First-principles data

HSE06 on r2SCAN geometries gives a Zn atom (neighbours O at 1.94, 2.00, 2.01 and 2.16 Å; H at 1.69 Å; nearest metal Zn at 2.90 Å; 1.69 Å from the defect) at interstitial H (charge 0; as H on metal; nearest metals Zn at 1.7 Å, Ga at 2.1 Å, Zn at 2.8 Å, Ga at 3.2 Å and In at 3.4 Å) in amorphous InGaZnO4 (cooled at 3 K/ps) (remark: a learned potential made the glass; the isotropic part lacks core polarization; this form is never the stable one in HSE06) an isotropic ⁶⁷Zn hyperfine coupling of -8.5 MHz, a principal ⁶⁷Zn hyperfine value (smallest in size) of -11.8 MHz, a principal ⁶⁷Zn hyperfine value (middle in size) of 13.1 MHz and a principal ⁶⁷Zn hyperfine value (largest in size) of -26.8 MHz.